Calculated properties

tetragonal Si5C3Ge2 (space group I-4m2), +0.8% (001) biaxial strain / SevenNet-l3i5 (machine-learned potential) (remark: doubtful: it relaxed to a cell whose proportions differ from the given one's by over 8%) / atomic volume: 14.4 Å³ per atom
trigonal ordered Hf1.5Zr1.5C2 (space group P3m1) / PBEsol / formation energy from the elements: -0.80 eV per atom
cassiterite (tin dioxide), uniaxially strained by -0.75% along [100] / PW91 / theoretical minimum direct band gap: 0.681 eV [expt.: unstrained SnO2 (P42/mnm): band gap = 3.6 eV (bulk)]
hexagonal Mo3TiN4 (space group P-6m2) / PBE / atomic volume: 10.0 Å³ per atom
Mg6ZnS7 (space group R-3m), -1% uniaxial strain along [0001] / PBEsol / atomic volume: 17.0 Å³ per atom
orthorhombic MoW2Si6 (space group Fmmm), uniaxially strained by -1.5% along [001] / PBEsol / cell length a: 4.534 Å / unit cell dimension b: 7.840 Å / lattice constant c: 13.38 Å / mass density: 8.831 g/cm^3 / mean nearest-neighbour (NN) spacing: 2.576 Å / smallest first-neighbour distance of molybdenum: 2.576 Å
tetragonal FeCdMg6O8 (space group P4/mmm), +1% (001) biaxial strain / PBE / out-of-plane strain ε⊥ for the (001) orientation: -0.832 %
Ca2Ti2MnO8 (space group C2/m), -1% biaxial strain in the (001) plane / PET-OMat-S (machine-learned potential) (remark: without LO-TO splitting) / highest-frequency Γ mode without LO–TO splitting: 667 cm^-1
orthorhombic PdMg6Sb (space group Amm2) / PET-OMat-S (machine-learned potential) (remark: without LO-TO splitting) / highest-frequency Γ mode without LO–TO splitting: 277 cm^-1
Li2RhGa (space group F-43m), -3% biaxial strain in the (001) plane / PBEsol (remark: doubtful) / elastic strain energy: 7.221 meV per atom
monoclinic Al2CuRh (space group P2/m) / PBE (remark: without LO-TO splitting) / highest-frequency Γ mode without LO–TO splitting: 356 cm^-1
orthorhombic ordered AlAs0.75Sb0.25 (space group Pmm2) / PBEsol / Hill shear modulus: 36.25 GPa / Hill-averaged Young's modulus: 92.06 GPa / ν_VRH: 0.270 / empirical Vickers hardness estimate: 5.473 GPa / polycrystalline longitudinal elastic wave velocity vl: 5.454 km/s
CuAu-ordered In0.5Ga0.5Sb, +0.5% (001) biaxial strain / LDA / lowest q = 0 optical phonon frequency ν_opt (minus sign if imaginary): 43.45 cm^-1
Pb3Ge3STe5 (space group Pmmm) / r²SCAN / mass density: 6.950 g/cm^3 / mean nearest-neighbour (NN) spacing: 3.065 Å / cell length a: 4.406 Å / unit cell dimension b: 6.190 Å / lattice constant c: 13.22 Å / Ge-site bond length averaged over the 6 nearest neighbours: 3.112 Å
orthorhombic VNb (space group Cmmm), -1.2% (010) biaxial strain / PBEsol (remark: doubtful: the smearing may have much effect on the result) / elastic strain energy: 2.455 meV per atom
HfO2 (space group P6222) / r²SCAN / energy relative to the rutile phase: 377.8 meV per atom
trigonal Zn5CdO6 (space group P3m1) / vdW-DF-C09 / theoretical minimum direct band gap: 0.241 eV
Al2SeS (space group R3m) / LDA / average electron effective mass: 0.43 m₀
monoclinic TiSiO4 (titanium orthosilicate) (space group C2), +2% biaxial strain in (001), no Poisson relaxation / rigid-ion Morse (force field) / elastic strain energy: 12.20 meV per atom / mean in-plane normal stress in the tension-positive convention: 4.689 GPa
hexagonal ordered Ta0.5Nb0.5N (space group P-6), -0.5% (0001) biaxial strain / MACE-MPA-0 (machine-learned potential) / atomic volume: 11.3 Å³ per atom
rhombohedral ZrTaC2 (space group R-3m) / PBEsol / mass density: 10.46 g/cm^3 / mean nearest-neighbour (NN) spacing: 2.257 Å / cell length a: 3.213 Å / lattice constant c: 31.57 Å / Ta-site bond length averaged over the 6 nearest neighbours: 2.237 Å
cubic ordered Si0.125Ge0.875 (space group P-43m), +1% (110) biaxial strain / GFN1-xTB (tight binding) (remark: without LO-TO splitting) / highest-frequency Γ mode without LO–TO splitting: 299 cm^-1
sphalerite zinc selenide, +2% (001) biaxial strain / PBEsol (remark: doubtful) / static dielectric constant: 10.6 [expt.: unstrained ZnSe (cubic, F-43m): static permittivity = 9.1 (300 K)]
orthorhombic NbTiGe4 (space group F222) / r²SCAN / longest Ti–neighbour distance in the first coordination sphere: 2.954 Å